Simulation summary

1. CrMoF6 (R-3): r²SCAN+U shear modulus 31 GPa, Young's modulus 70 GPa